Al3Ga2I9S (P1) was studied in DFT-r2SCAN, where its average volume per atom equals 42.9 Å³ per atom. Within DFT-r2SCAN, CsO6TaW (Ima2) is found to have an average volume per atom of 15.7 Å³ per atom. GeO4Ti (Pmn21) was studied in DFT-r2SCAN, where its average volume per atom equals 9.9 Å³ per atom. Within DFT-r2SCAN, B5Ir3La3Rh6Si (P-62m) is found to have an average volume per atom of 14.3 Å³ per atom.